Calculated properties

crystal	functional	remark	conduction offset (film less substrate) [eV]
P63/mmc WSe2(0001) covered by Fm-3m PbF2(111)	r2SCAN+rVV10 with HSE06 band edges	this method missed its lab check	1.97
Pnma BaH2(100) covered by Imma MgB7(010)	r2SCAN+rVV10 with HSE06 band edges	this method missed its lab check	-0.14
C2/c Y2SiO5(10-1) covered by Fm-3m PbTe(100)	r2SCAN+rVV10 with HSE06 band edges	this method missed its lab check	-2.82
Pnma GeSe(001) covered by P21/m Bi2In4S9(001)	r2SCAN+rVV10 with HSE06 band edges	this method missed its lab check	-1.08
I-42d AgAlSe2(101) on I-42d MgGeAs2(101), fit 2	HSE06	this method missed its lab check	-0.01
Pnma CsPbBr3(010) covered by F-43m BN(100)	r2SCAN+rVV10 with HSE06 band edges	this method missed its lab check	3.67
I4/mmm Bi2O2Se(103) covered by F-43m AlAs(110)	r2SCAN+rVV10 with HSE06 band edges	-	1.75
Fm-3m PbS(100) covered by Pnma Sb2Se3(100)	r2SCAN+rVV10 with HSE06 band edges	this method missed its lab check	0.00